Simulation summary

PtPdLa2Ge4 (Amm2) by DFT-r2SCAN → real part of the relative permittivity at 633 nm 0.67, ε2 at 633 nm 15